{"compound": "K2SBr6", "space_group": "Fm-3m", "method": "r²SCAN", "remark": "doubtful", "orientationally averaged effective hole mass (harmonic average) [m_e]": 1.043}
{"compound": "Ge5Si2C", "space_group": "Cmm2", "system": "B dopant on a C site, 1-in-4 replacement", "method": "GGA-PBEsol", "substitution energy E_sub [eV]": -1.31}
{"compound": "A15 Cr3Rh", "method": "mBEEF", "D(E) averaged from about 0.4 eV below to about 0.4 eV above E_F [states/eV per atom]": 1.368}
{"compound": "SrPbTi2O6", "space_group": "C2/m", "system": "neutral Pb vacancy, simulation box of 40 atoms", "method": "r²SCAN", "calculated energy gap between occupied and unoccupied states [eV]": 1.304}
{"compound": "Zr4S3OH4Br4", "space_group": "R3m", "method": "r2SCAN+D3(BJ)", "heat of formation [eV/atom]": -1.62}
{"compound": "Mg2Pb5S7", "space_group": "C2/m", "system": "neutral S vacancy (site 3 of 4), supercell size: 42 atoms, reference: pure elements", "method": "r²SCAN", "formation enthalpy [eV]": 2.21}
{"compound": "RbAlF2Cl2", "space_group": "P4/mmm", "method": "DFT-LDA", "elastic stiffness c44 [GPa]": 34.05, "Hill-averaged Poisson ratio": 0.242, "longitudinal sound speed in the polycrystalline material [km/s]": 5.779, "transverse sound velocity v_t of the polycrystalline aggregate [km/s]": 3.371, "Debye characteristic temperature from elastic data [K]": 422.9}
{"compound": "Pd2AgZn", "space_group": "Fm-3m", "system": "neutral Pd-on-Ag antisite, supercell size: 32 atoms, reference: pure elements", "method": "r2SCAN+SOC", "formation enthalpy [eV]": 0.02}
{"compound": "Zr6Fe7", "space_group": "R-3m", "system": "(10-11) slab, slab thickness = 4.2 Å", "method": "r²SCAN", "total magnetic moment per atom [μ_B/atom]": 0.94}
{"compound": "CdSn3Se4", "space_group": "R-3m", "system": "(10-10) slab, slab thickness = 6.0 Å", "method": "vdW-DF3-opt1", "conduction band minimum below the vacuum level [eV]": 4.77}
{"compound": "K2HfTaO6", "space_group": "Fm-3m", "system": "Rb dopant on a K site, 1-in-8 replacement", "method": "SG4", "D(E) averaged from about 0.4 eV below to about 0.4 eV above E_F [states/eV per atom]": 0.484}
{"compound": "Hf2InN", "space_group": "P63/mmc", "system": "neutral In interstitial, supercell size: 32 atoms, reference: pure elements", "method": "PET-OMAD-S (machine-learned potential)", "formation enthalpy [eV]": 4.72}